Simulation summary

- SnAl5Ca5 (space group P-6m2, no. 187): r2SCAN meta-GGA bare intraband plasma frequency ħω_p 2.57 eV, lowest plasmon energy 12.27 eV, total solar absorptance of an opaque surface 43 %, T_lum (film thickness 10 nm) 21 %, hyperbolic bandwidth 0.00 eV, mean imaginary dielectric constant ε₂ due to interband transitions at wavelengths of 800 to 2500 nm 30